Simulation summary

## ZnSn2Sb2 (I4_1/amd), start: HSE06
G0W0@HSE06 with spin-orbit coupling results
classification margin from one-shot GW: 0.18 eV
signed inversion gap at the G0W0 level (negative when bands are inverted): -0.26 eV
persistent inversion energy in the single-shot GW approximation: 0.00 eV

## Hg4Po3Te (P-43m), start: HSE06
G0W0@HSE06 with spin-orbit coupling results
classification margin from one-shot GW: 1.98 eV
signed inversion gap at the G0W0 level (negative when bands are inverted): -1.98 eV
persistent inversion energy in the single-shot GW approximation: -1.98 eV